Mo(110) + (2×1)-O(3-fold hollow) at θ = 1/2, MoCl5 adsorbed, A = 1.12 nm² per cell
functional: transition-state theory on optB88-vdW//r2SCAN+rVV10
remark: not checked against measurements; includes a rearrangement of the surface; the adsorbed molecule has a nearly broken bond
Arrhenius activation energy of molecular desorption (250 °C): 2.66 eV
log10 of the rate constant of molecular desorption in s⁻¹ (150 °C): -13.9
log10 of the rate constant of molecular desorption in s⁻¹ (250 °C): -7.9
log10 of the rate constant of molecular desorption in s⁻¹ (350 °C): -3.8
log10 of the rate constant of molecular desorption in s⁻¹ (450 °C): -0.8

amorphous SiO2 with 4.1 OH per nm², reaction O-H* + Ru(tmm)(CO)3 → O-Ru(CO)3(tmm·H)* (Ru(tmm)(CO)3 = tricarbonyl(trimethylenemethane)ruthenium) at a full inhibitor layer of phenylphosphonic acid (bound by PhPO3H2 + OH* → PC6H6O3* + H2O; 3.4 per nm²), less one molecule per cell,, 1.45 nm² cell, gas at 10 Pa
functional: transition-state theory on ωB97M-V//r2SCAN+rVV10
remark: not checked against measurements; one patch of a glass that a learned potential made; the product can fall back, so it assumes a further step that takes 1 s; the slab has a lower form; with estimated vibrations
log10 of the net rate per site in s⁻¹, ignoring competing reactions (150 °C): -11.7
log10 of the net rate per site in s⁻¹, ignoring competing reactions (250 °C): -12.2
log10 of the net rate per site in s⁻¹, ignoring competing reactions (350 °C): -12.5

a-HfO$_{2}$ (6.7 OH/nm²), reaction [C5H9O2]* + HfCl4 → Cl* + [C5H9O2]HfCl3* at a full inhibitor layer of pivalic acid (bound by tBuCOOH + OH* → C5H9O2* + H2O; 3.3 per nm²), less one molecule per cell,, A = 1.19 nm² per cell
functional: ωB97M-V//r2SCAN+rVV10
remark: not checked against measurements; in the adsorbed product the ligand only bridges to the surface; one patch of a glass that a learned potential made
reaction energy (from the separated reactants to the adsorbed products): -2.61 eV

clean Ru(0001), reaction HfCp2Me2 → C12H15Hf* + H* (by C-H scission; HfCp2Me2 = bis(cyclopentadienyl)dimethylhafnium) at a full inhibitor layer of acetic acid (bound by AcOH → C2H3O2* + ½ H2; 7.6 per nm²), less one molecule per cell,, A = 1.57 nm², P = 10 Pa
functional: transition-state theory on r2SCAN+rVV10
remark: not checked against measurements; a higher saddle may lie on the way; from a constrained structure, not a true saddle; the inhibitors move aside, over an unknown barrier; with estimated vibrations
log10 of the prefactor of the reaction from the adsorbed state in s⁻¹ (250 °C): 10.6
log10 of the rate constant of the reaction from the adsorbed state in s⁻¹ (250 °C): -12.5

TiN(100) (clean surface), reaction [C4H9S]* + AlH3(NMe3) → H* + [C4H9S]AlH2(NMe3) (AlH3(NMe3) = trihydrido(trimethylamine)aluminium) at a full inhibitor layer of butanethiol (bound by BuSH → C4H9S* + ½ H2; 5.6 per nm²), less one molecule per cell,, A = 1.78 nm², P = 10 Pa
functional: transition-state theory on r2SCAN+rVV10
remark: not checked against measurements; from a constrained structure, not a true saddle; the products lie above the transition state; the reference layer relaxed to a lower form; the top may be a constrained point on the way into the layer; with estimated vibrations
log10 of the reaction probability per collision (250 °C): -7.7

clean W(110), HfCl4 adsorbed on a full inhibitor layer of (3-aminopropyl)triethoxysilane (bound by APTES → SiC7H18NO2* + C2H5O*; 1.3 per nm²), less one molecule per cell,, A = 1.48 nm², P = 10 Pa
functional: transition-state theory on optB88-vdW//r2SCAN+rVV10
remark: not checked against measurements; with estimated vibrations
log10 of the equilibrium fractional coverage by the intact molecule, ignoring reactions (250 °C): 0.0

clean Cu(111), reaction [C7H8N]* + HfCl4 → Cl* + [C7H8N]HfCl3 at a full inhibitor layer of p-toluidine (bound by toluidine → C7H8N* + ½ H2; 4.0 per nm²), A = 1.48 nm², P = 10 Pa
functional: transition-state theory on rev-vdW-DF2//r2SCAN+rVV10
remark: not checked against measurements; from a constrained structure, not a true saddle; the top may be a constrained point on the way into the layer; with estimated vibrations
Arrhenius activation energy of the reaction from the adsorbed state (250 °C): 0.66 eV
log10 of the rate constant of the reaction from the adsorbed state in s⁻¹ (250 °C): 5.7
log10 of the reaction probability per collision (250 °C): -8.9